DFT results

Crystal & Symmetry & Case & Theory & Remark & Result \\
\hline
WMo2Al & P42/mmc & Ta substituting for W, 1 in 8 & HSE06 & - & mean density of states in a window of roughly ±0.4 eV centred on E$_F$ 0.330 states/eV per atom \\
FeCoPt6Cu8 & P-1 & - & WC & - & mean density of states in a window of roughly ±0.4 eV centred on E$_F$ 0.646 states/eV per atom; spin polarization ratio near the Fermi energy -36.91 %; largest atomic spin magnetic moment 2.924 μ_B \\
VMo5Ge2 & P-4m2 & neutral V vacancy, 32-atom cell & rMS-RPBEl & - & mean density of states in a window of roughly ±0.4 eV centred on E$_F$ 0.537 states/eV per atom \\
6R-tantalum diselenide & - & substitutional Re impurity at the Ta site (Re$_\text{Ta}$) (site 2 of 2), substitution level 1/8 & r²SCAN & - & mean density of states in a window of roughly ±0.4 eV centred on E$_F$ 0.344 states/eV per atom \\
Co$_8$C$_3$N & C2/m, no. 12 & - & r²SCAN & - & mean density of states in a window of roughly ±0.4 eV centred on E$_F$ 0.953 states/eV per atom; alloy formation enthalpy from the Pnnm parent compounds Co$_2$N and Co$_2$C -6.752 meV atom⁻¹ \\
La$_4$Au$_2$Ag$_3$ & P-3m1, no. 164 & - & AM05 & - & mean density of states in a window of roughly ±0.4 eV centred on E$_F$ 0.749 states/eV per atom \\
Hf$_5$Si$_3$ & P-31m, no. 162 & substitutional Ba impurity at the Hf site (Ba$_\text{Hf}$) (15-fold site), substitution level 1/30 & MGGAC & - & mean density of states in a window of roughly ±0.4 eV centred on E$_F$ 0.476 states/eV per atom \\
La$_3$Co$_3$Bi & P6$_3$/m, no. 176 & - & HISS & - & mean density of states in a window of roughly ±0.4 eV centred on E$_F$ 0.420 states/eV per atom; spin polarization ratio near the Fermi energy -25.22 %; largest atomic spin magnetic moment 1.973 μ_B \\
α-tungsten diphosphide & - & substitutional Ag impurity at the W site (Ag$_\text{W}$), substitution level 1/12 & r²SCAN+SOC & - & mean density of states in a window of roughly ±0.4 eV centred on E$_F$ 0.318 states/eV per atom \\
Zr3PdCu2Al3 & P31m & neutral Cu-on-Al antisite, 27-atom cell & GGA-PBEsol & - & mean density of states in a window of roughly ±0.4 eV centred on E$_F$ 0.677 states/eV per atom \\
BaFeO$_3$ & Pm-3m, no. 221 & - & HSE06 & - & mean density of states in a window of roughly ±0.4 eV centred on E$_F$ 0.088 states/eV per atom; spin polarization ratio near the Fermi energy 98.04 %; largest atomic spin magnetic moment 3.664 μ_B \\
Ti$_5$MoZn$_4$ & P4/mmm, no. 123 & - & GGA-PBEsol & - & mean density of states in a window of roughly ±0.4 eV centred on E$_F$ 0.830 states/eV per atom \\
TaRu5Al4 & P4/mmm & - & HSE06 & - & mean density of states in a window of roughly ±0.4 eV centred on E$_F$ 0.394 states/eV per atom \\
ScWF$_6$ & Fm-3m, no. 225 & substitutional Ta impurity at the W site (Ta$_\text{W}$), substitution level 1/4 & SCAN & doubtful: a missing or small moment may come from starting with too little spin, or none & mean density of states in a window of roughly ±0.4 eV centred on E$_F$ 0.917 states/eV per atom \\
CuGe3As4 & Pmn21 & P substituting for As (site 1 of 3), 1 in 16 & r²SCAN & - & mean density of states in a window of roughly ±0.4 eV centred on E$_F$ 0.227 states/eV per atom \\
TaCo2Al & Fm-3m & Sc substituting for Ta, 1 in 8 & GGA-PBEsol & - & mean density of states in a window of roughly ±0.4 eV centred on E$_F$ 0.538 states/eV per atom; spin polarization ratio near the Fermi energy 16.00 %; cell spin magnetic moment 13.76 μ_B; largest atomic spin magnetic moment 0.934 μ_B \\
Ca$_4$Ga$_8$SnGe$_3$ & I4/mmm, no. 139 & - & GGA-PBEsol & - & mean density of states in a window of roughly ±0.4 eV centred on E$_F$ 0.423 states/eV per atom \\
A-site-ordered perovskite YFe$_4$Cu$_3$O$_{12}$ & - & substitutional Mn impurity at the Fe site (Mn$_\text{Fe}$), substitution level 1/8 & GGA-PBEsol & - & mean density of states in a window of roughly ±0.4 eV centred on E$_F$ 0.590 states/eV per atom; spin polarization ratio near the Fermi energy -33.07 %; cell spin magnetic moment 11.33 μ_B; largest atomic spin magnetic moment 2.188 μ_B \\
Sr$_2$MnPt$_3$Si$_4$ & C222, no. 21 & substitutional Pd impurity at the Pt site (Pd$_\text{Pt}$) (4-fold site), substitution level 1/9 & HSEsol & - & mean density of states in a window of roughly ±0.4 eV centred on E$_F$ 0.344 states/eV per atom; spin polarization ratio near the Fermi energy 4.95 %; cell spin magnetic moment 11.4 μ_B; largest atomic spin magnetic moment 4.085 μ_B \\
YNbSi & P4/nmm, no. 129 & - & r²SCAN+SOC & - & mean density of states in a window of roughly ±0.4 eV centred on E$_F$ 0.755 states/eV per atom \\
gamma-titanium aluminide & - & neutral Ti-on-Al antisite defect (Ti$_\text{Al}$), periodic cell with 32 atoms & GGA-PBEsol & - & mean density of states in a window of roughly ±0.4 eV centred on E$_F$ 0.941 states/eV per atom \\
TiNi$_4$P$_2$ & P4$_2$/mnm, no. 136 & substitutional As impurity at the P site (As$_\text{P}$), substitution level 1/8 & BEEF-vdW & - & mean density of states in a window of roughly ±0.4 eV centred on E$_F$ 0.808 states/eV per atom \\
Zr$_5$C$_2$N$_3$ & I4/mmm, no. 139 & neutral N-site vacancy (V$_\text{N}$) (site 1 of 2), periodic cell with 50 atoms & GGA-PBEsol & - & mean density of states in a window of roughly ±0.4 eV centred on E$_F$ 0.265 states/eV per atom \\
ZrTaV$_2$Ge$_2$ & P4mm, no. 99 & - & mBEEF & - & mean density of states in a window of roughly ±0.4 eV centred on E$_F$ 0.456 states/eV per atom \\